DFT results

Formula & Symmetry & System & Method & Result \\
\hline
Sc2InGaN4 & R3m & +0.8% uniaxial strain along [0001] & GGA-PBEsol & lattice constant a 3.157 Å; lattice constant c 30.87 Å; density 6.179 g/cm³; mean distance to the nearest neighbour 2.211 Å; shortest distance from N to its first shell of neighbours 2.170 Å; longest distance from N to its first shell of neighbours 2.308 Å \\
tetragonal intermetallic SrAg$_{3}$Ga & No. 107 & - & r²SCAN & lattice constant a 4.772 Å; lattice constant c 9.963 Å; density 7.041 g/cm³; mean distance to the nearest neighbour 2.734 Å \\